Calculations on ZrSrN2 [R-3m, #166] with PET-OMat-S (machine-learned potential) yield an elastic constant C44 of 91.40 GPa, a Poisson's ratio (Hill average) of 0.213, a longitudinal speed of sound in a polycrystal of 6.962 km/s, a transverse speed of sound in a polycrystal of 4.202 km/s and an elastic Debye temperature of 564.0 K.
Calculations on GeSn3O4 [P4mm, #99] with vdW-DF-cx yield a mean electron mass of 0.29 electron masses.
With GGA-PBEsol, we obtain for PbSrHfSnO6 [P4/mmm] an energy of formation of -2.45 eV per atom.
Calculations on Ni2TiCoGe4 [Pm, #6] (+2% isotropic strain within the (100) plane) with GGA-PBEsol (remark: doubtful) yield a longest distance from Co to its first shell of neighbours of 2.965 Å.